crystal, symmetry, system, theory, remark, result, experiment
α-KHF2, -, "Pm_K, in the growth that favours it most", r²SCAN with HSE06 band edges, -, energy of defect formation with the Fermi level at the gap centre 1.47 eV, -
Ta2VSe2S4, Cm, -, r²SCAN+rVV10, -, exfoliation energy normalised by in-plane area 21.3 meV/Å²; per-atom exfoliation energy 68 meV/atom; exfoliation energy for a more favorable stacking order 21.8 meV/Å², -
Al2AsP(110) surface, I-42d, "outermost layer Al2AsP, subsurface Al2AsP", DFT (r2SCAN), -, change in distance of the outermost Al atoms from the slab midplane on relaxation -0.45 Å; change in distance of the outermost As atoms from the slab midplane on relaxation 0.23 Å; change in distance of the outermost P atoms from the slab midplane on relaxation 0.15 Å, -
beta-Sn2P2O7, P-1, "(010) surface, ending in Sn over O", DFT (r2SCAN), -, change in distance of the outermost Sn atoms from the slab midplane on relaxation -0.45 Å, -
Ni2V2O7(010) surface, C2/m, "outermost layer Ni, subsurface 2 O, from the bulk band edges", hybrid DFT (HSE06), -, CBM depth below vacuum 4.59 eV, -
CuCrO2, R-3m, "(11-20) surface, ending in CuCrO2 over CuCrO2, from the bulk band edges", r²SCAN+U, -, CBM depth below vacuum 2.62 eV, -
BaMo3O10, P21/c, "C_O, site 4e at 0.37 0.12 0.11, in the growth that favours it most", r²SCAN with HSE06 band edges, -, formation energy E_f of the defect with charge +4 for a Fermi level at the top of the valence band -5.09 eV; formation energy E_f of the defect with charge +3 for a Fermi level at the top of the valence band -2.21 eV; formation energy E_f of the defect with charge +1 for a Fermi level at the top of the valence band 4.07 eV; formation energy E_f of the defect with charge 0 for a Fermi level at the top of the valence band 7.09 eV; formation energy E_f of the defect with charge -1 for a Fermi level at the top of the valence band 10.38 eV; formation energy E_f of the defect with charge -2 for a Fermi level at the top of the valence band 13.18 eV, -
beta-Si3N4, -, Ce_Si, r²SCAN with HSE06 band edges, further charges may be stable, (+/0) donor level above the valence band 0.63 eV; (+/0) donor level below the conduction band 5.14 eV; (0/-) acceptor level above the valence band 3.34 eV; (0/-) acceptor level below the conduction band 2.43 eV; (-/2-) double acceptor level above the valence band 5.72 eV; (-/2-) double acceptor level below the conduction band 0.05 eV, -
2H-MoS2, P63/mmc, F on S's site next to a vacancy of S, DFT (r2SCAN), at or just beyond a band edge in HSE06, (-/2-) double acceptor level above the valence band 1.23 eV, -
Zr4Co2In5, P2/m, "(001) surface, ending in half a plane of In over In and Zr", DFT (r2SCAN), -, change in distance of the outermost In atoms from the slab midplane on relaxation -0.01 Å, -
Hf0.9Zr0.1O2, Pbca, random mixed crystal, DFT (r2SCAN), -, mixing energy per atom (ΔE_mix) 0.2 meV/atom; interaction parameter Ω 0.005 eV per shared site; crystallographic density Dx 10.09 g/cm³; volume in excess of the Vegard's law prediction 0.0 %, -
Ba2CuGa3Al4, P-4m2, "(Cu_Ga + Ga_Cu) defect complex, charge: 0", DFT (r2SCAN), -, ΔE for site exchange of a nearby atom pair -0.19 eV, -
K3Os(SO2)(CN)4·H2O(010) surface, P-1, "outermost layer H, subsurface OH (out of ONH), N (out of ONH) and KC, from the bulk band edges", hybrid DFT (HSE06), -, VBM depth below vacuum 5.99 eV, -
HfO2, Pca21, Va_O–Sr_Hf, DFT (r2SCAN), -, association energy (positive = bound) for (Sr_Hf-Va_O) (q = 0) from Sr_Hf (q = -2) + Va_O (q = +2) 1.95 eV; association energy (positive = bound) for (Sr_Hf-Va_O) (q = -1) from Sr_Hf (q = -2) + Va_O (q = +1) 1.43 eV; association energy (positive = bound) for (Sr_Hf-Va_O) (q = -2) from Sr_Hf (q = -2) + Va_O (q = 0) 0.40 eV; association energy (positive = bound) for (Sr_Hf-Va_O) (q = -4) from Sr_Hf (q = -2) + Va_O (q = -2) 0.08 eV, -
Mg6SeS5, C2/m, Mg_i, r²SCAN with HSE06 band edges, further charges may be stable, ZPL (h⁺ capture at q = +1) 2.99 eV; reorganisation energy λ for hole capture by a centre of charge +1 0.86 eV; mean phonon energy Eph for capture of a hole by the +1 charge state 35 meV; Huang–Rhys factor (lower bound) for hole capture in the +1 charge state 24.5; classical hole capture barrier from the configuration coordinate diagram (initial charge +1) 1.31 eV; emission peak energy for radiative hole capture in charge state +1 2.12 eV, -
hexagonal La2O3, P-3m1, Sr_La–Si_La, hybrid DFT (HSE06), -, total magnetization for charge state q = +1 1 Bohr magnetons; total magnetization for charge state q = 0 0 Bohr magnetons; total magnetization for charge state q = -2 0 Bohr magnetons, -
ZrCr2, I41/amd, "(001) surface, ending in half a plane of Cr over Zr", DFT (r2SCAN), -, change in distance of the outermost Cr atoms from the slab midplane on relaxation -0.12 Å, -
Ba3LaTe4(201) surface, Cmmm, "outermost layer Te, subsurface Ba3LaTe2", r²SCAN+rVV10, -, electron work function 2.43 eV, -
anti-CdI2-type Ti2O, P-3m1, single tellurium impurity atom, DFT (r2SCAN), it replaces Ti; with a chemical potential of -0.33 eV for the replaced atom, impurity solution energy relative to its pure element 1.80 eV, -
AgIrSbO6(0001) surface, P-31c, "outermost layer half a layer of Ag, subsurface 3 O", DFT (r2SCAN), -, electron work function 6.11 eV, -
BaGeTeO6, P-6c2, K_Ba, r²SCAN with HSE06 band edges, -, "zero-phonon energy for electron capture at a centre of charge 0 3.78 eV; relaxation energy E_rel (electron capture, initial charge 0) 1.26 eV; average vibrational quantum for electron capture by a centre of charge 0 59 meV; Huang–Rhys factor (lower bound) for electron capture in the 0 charge state 21.4; classical CC-diagram barrier to nonradiative electron trapping by a defect of charge 0 1.27 eV; peak emission energy Eem for electron capture at charge 0 (if radiative) 2.53 eV", -
BeZnGe2As4, I-4, "Va_Ge, site 2b at 0 0 0.5", r²SCAN with HSE06 band edges, further charges may be stable, (0/3-) transition level above the valence band 1.14 eV; (0/3-) transition level below the conduction band 0.17 eV, -
MoSe0.5S1.5, P63/mmc, random mixed crystal, r²SCAN+rVV10, -, mean atomic volume 18.8 Å³/atom, -
4H-SiC, P63mc, S on C's site next to interstitial O, hybrid DFT (HSE06), S_C–O_i(+2) is lower with its parts further apart, association energy (positive = bound) for EF at the VBM -0.45 eV, -
HfZr3N4, R-3m, -, DFT (r2SCAN), -, calculated band gap including spin-orbit coupling 0.00 eV, -
Ba3BiRu2O9, C2/c, "(010) surface, ending in half a plane of Ba2Bi2 over O", DFT (r2SCAN), -, change in distance of the outermost Bi atoms from the slab midplane on relaxation -0.10 Å; change in distance of the outermost Ba atoms from the slab midplane on relaxation -0.31 Å, -
La3Si2O8Cl, C2/c, "interstitial Cl diffusion, ion charge: -1, path: the easiest", HSE06 on a learned potential's paths, -, E_mig 0.15 eV, -
A15 Nb3Si, Pm-3n, "Nb and Si on each other's sites, charge: 0", DFT (r2SCAN), -, ΔE for site exchange of a nearby atom pair 0.96 eV, -
zinc-blende InP, F-43m, Mn_i, r²SCAN+rVV10 with HSE06 band edges, further charges may be stable, (2+/+) double donor level above the valence band 1.36 eV; (2+/+) double donor level below the conduction band 0.06 eV, -
chalcopyrite CdSnP2, -, "O_P, in the growth that favours it most", r²SCAN+rVV10 with HSE06 band edges, -, formation energy E_f of the defect with charge +1 for a Fermi level at the top of the valence band 1.20 eV; formation energy E_f of the defect with charge -1 for a Fermi level at the top of the valence band 2.86 eV, -
CaCO3(10-1) surface, P-1, "outermost layer 2 O, subsurface C", DFT (r2SCAN), -, γ_surf 0.56 J m⁻², CaCO3 (R-3c): surface energy 0.23 J/m² (experimental)
LaIr3Si7(10-11) surface, R-3c, "outermost layer Si, subsurface IrSi", DFT (r2SCAN), -, electron work function 4.52 eV, -